Simulation summary

crystal; symmetry; theory; result
Cs4Cd2PbSn; Amm2, #38; r²SCAN; calculated band-gap energy 0.45 eV
La4PTe3; Cmmm, #65; r²SCAN+rVV10; "elastic tensor component C44 19.4 GPa; elastic tensor component C55 68.9 GPa; elastic tensor component C66 19.5 GPa"
CoGeRuO6; P-31c, #163; r²SCAN+U; "modulus of elasticity in shear 80.6 GPa; modulus of elasticity 207 GPa; Poisson's ratio (μ) 0.28; crystal density 5.94 g/cc; modulus of hydrostatic compression 150 GPa; universal anisotropy index A^U 0.35"
Cs2Sr2BiP; P4mm; r²SCAN shifted to the HSE06 gap with spin–orbit coupling; "zero-frequency electronic refractive index 2.52; high-frequency dielectric constant ε∞ 6.36; refractive index at 589 nm 3.16; Δn(λ → ∞) 0.047; refractive-index anisotropy at 589 nm 0.320; photon energy hν at the 1 per micron onset of direct absorption 1.57 eV"